Computed values

In3Al2N4Sb (space group Imm2) / DFT (PBEsol) / volume 17.2 Å³/atom
tetragonal PbS5Sr4 (space group I4/mmm) / PET-OMAD-S (machine-learned potential) / elastic constant C44 20.87 GPa / Poisson's ratio (Hill average) 0.255 / longitudinal speed of sound in a polycrystal 4.535 km/s / transverse speed of sound in a polycrystal 2.601 km/s / elastic Debye temperature 288.7 K
triclinic AuCuPdSn (space group P-1) / HSE06 hybrid DFT / calculated band gap 0.00 eV
tetragonal zircon bismuth vanadium tetraoxide / r2SCAN meta-GGA / lattice constant a 7.304 Å / lattice constant c 6.441 Å / density 6.262 g/cm³ / mean distance to the nearest neighbour 1.825 Å / mean distance from Bi to its 8 nearest neighbours 2.448 Å; vs expt.: a = 7.303, c = 6.458 Å (dreyerite, zircon type), density 6.25 g/cm³ (dreyerite, X-ray)
NiPTe (space group P3m1) / HSE06 hybrid DFT (remark: doubtful: it includes the strain energy of another functional's geometry) / formation energy -0.09 eV/atom
layered perovskite F4MgRb2 / DFT (PBEsol) / formation energy -3.11 eV/atom
tetragonal Cr2HfN (space group P4/nmm) / MACE-MPA-0 (machine-learned potential) / elastic constant C44 55.00 GPa / Poisson's ratio (Hill average) 0.324
orthorhombic Ba5P4 (space group Cmce), biaxial ε∥ = +1.5%, (001) plane / DFT (PBEsol) / lowest optical phonon at the zone centre (negative if imaginary) 15.32 cm⁻¹
orthorhombic AsCo4La2P3 (space group Amm2) / BLYP / net magnetic moment 0.25 μB/atom
InGaAl2Sb4 (space group Amm2) / DFT (PBEsol) / elastic Debye temperature 246.8 K
cubic ordered V3Al0.5Ga0.5 (space group Pm-3) / r2SCAN meta-GGA / volume 13.5 Å³/atom
monoclinic PtSe6SnTi (space group Cm) / MACE-MPA-0+D3(BJ) (machine-learned potential) / volume 22.8 Å³/atom
SrCa5P3At3 (space group Cm), at 6 GPa / optPBE-vdW / volume 28.0 Å³/atom
Pd2InHf (space group P4/mmm), on the lattice of Pd2InAl / PBEsol+DMFT / calculated band gap 0.00 eV; vs expt.: unstrained Pd2InHf (Heusler, Fm-3m): band gap 0 eV (a metal, no gap)
monoclinic STeTi (space group C2/m) / r2SCAN+rVV10 / density of states within about 0.2 eV of the Fermi level 0.272 states/eV per atom
AgCuAsO4 (space group I-4) / r2SCAN+D3(BJ) / mean electron effective mass 2.26 m_e